DFT results

Formula, Space group, Method, Result
YCdIn, P63mc, r²SCAN, "electrons per atom (filled shells, Y 4d) 2.2; band centre from the Fermi level (filled shells, Y 4d) -1.98 eV; electrons per atom (filled shells, Cd 4d) 9.9; band centre from the Fermi level (filled shells, Cd 4d) -9.23 eV; electrons per atom (filled shells, In 5s) 1.3; band centre from the Fermi level (filled shells, In 5s) -5.93 eV"
Ca5In2Ga2, "Cmce, no. 64", r²SCAN, "electrons per atom (filled shells, Ga 4p) 3.0; band centre from the Fermi level (filled shells, Ga 4p) -1.40 eV"
CaPd2Al4, "P4_2/mnm, no. 136", r²SCAN, "electrons per atom (filled shells, Pd 4d) 9.4; band centre from the Fermi level (filled shells, Pd 4d) -4.17 eV; electrons per atom (filled shells, Al 3p) 2.3; band centre from the Fermi level (filled shells, Al 3p) -3.79 eV"
Mn2Co2Ni2InGa, "P-4m2, no. 115", r²SCAN, "electrons per atom (filled shells, Ga 4p) 2.8; band centre from the Fermi level (filled shells, Ga 4p) -3.73 eV"
GdIr2B2, Fddd, r²SCAN, "electrons per atom (filled shells, Gd 5d) 1.9; band centre from the Fermi level (filled shells, Gd 5d) -3.38 eV; electrons per atom (filled shells, Gd 4f) 7.1; band centre from the Fermi level (filled shells, Gd 4f) -5.70 eV; electrons per atom (filled shells, Ir 5d) 7.8; band centre from the Fermi level (filled shells, Ir 5d) -4.17 eV"
Ba3Ag4In4, "C2/m, no. 12", r²SCAN, "electrons per atom (filled shells, Ba 5p) 6.0; band centre from the Fermi level (filled shells, Ba 5p) -14.00 eV; electrons per atom (filled shells, Ag 4d) 9.8; band centre from the Fermi level (filled shells, Ag 4d) -4.92 eV; electrons per atom (filled shells, In 5s) 1.5; band centre from the Fermi level (filled shells, In 5s) -5.33 eV"
BaZn2In9, "P6/mmm, no. 191", r²SCAN, "electrons per atom (filled shells, Ba 5p) 6.0; band centre from the Fermi level (filled shells, Ba 5p) -14.71 eV; electrons per atom (filled shells, Zn 3d) 9.9; band centre from the Fermi level (filled shells, Zn 3d) -8.01 eV; electrons per atom (filled shells, In 5s) 1.3; band centre from the Fermi level (filled shells, In 5s) -4.95 eV"
LaIr2Al3, "Cmcm, no. 63", r²SCAN, "electrons per atom (filled shells, Al 3p) 2.1; band centre from the Fermi level (filled shells, Al 3p) -3.48 eV"
YSb3Te6, "P2_1/m, no. 11", r2SCAN+rVV10, "electrons per atom (filled shells, Y 4d) 1.9; electrons per atom (filled shells, Sb 5s) 1.9; band centre from the valence band top (filled shells, Sb 5s) -9.17 eV; electrons per atom (filled shells, Sb 5p) 2.7; electrons per atom (filled shells, Te 5s) 1.8; band centre from the valence band top (filled shells, Te 5s) -11.27 eV"
Cs2CoPdO4, C2/m, r2SCAN+U+rVV10, "electrons per atom (filled shells, O 2p) 5.0; band centre from the valence band top (filled shells, O 2p) -2.84 eV"
X2-lutetium monosilicate, -, r²SCAN, "electrons per atom (filled shells, Lu 5d) 1.2; band centre from the valence band top (filled shells, Lu 5d) -2.80 eV; electrons per atom (filled shells, Lu 4f) 14; band centre from the valence band top (filled shells, Lu 4f) -1.65 eV; electrons per atom (filled shells, Si 3p) 0.9; band centre from the valence band top (filled shells, Si 3p) -4.22 eV"
Ca5GeSb2, Pnma, r2SCAN+rVV10, "electrons per atom (filled shells, Ge 4s) 1.7; band centre from the valence band top (filled shells, Ge 4s) -7.31 eV; electrons per atom (filled shells, Ge 4p) 4.5; band centre from the valence band top (filled shells, Ge 4p) -0.84 eV; electrons per atom (filled shells, Sb 5s) 1.8; band centre from the valence band top (filled shells, Sb 5s) -8.62 eV"
SrLa2Ni4Ga2, "C2/m, no. 12", r²SCAN, "electrons per atom (filled shells, Ga 4s) 1.3; band centre from the Fermi level (filled shells, Ga 4s) -6.84 eV; electrons per atom (filled shells, Ga 4p) 2.6; band centre from the Fermi level (filled shells, Ga 4p) -2.55 eV"
Ce2RuAl, "P6_3cm, no. 185", r²SCAN, "electrons per atom (filled shells, Al 3p) 1.9; band centre from the Fermi level (filled shells, Al 3p) -1.94 eV"
NbWRh6, P-6m2, r²SCAN, "electrons per atom (filled shells, Nb 4d) 4.1; band centre from the Fermi level (filled shells, Nb 4d) -3.20 eV; electrons per atom (filled shells, W 5d) 4.7; band centre from the Fermi level (filled shells, W 5d) -3.36 eV; electrons per atom (filled shells, Rh 4d) 8.2; band centre from the Fermi level (filled shells, Rh 4d) -3.26 eV"
bismuthyl nitrate (BiO(NO3)), "Aem2, no. 39", r2SCAN+rVV10, "electrons per atom (filled shells, O 2p) 4.6; band centre from the valence band top (filled shells, O 2p) -2.92 eV"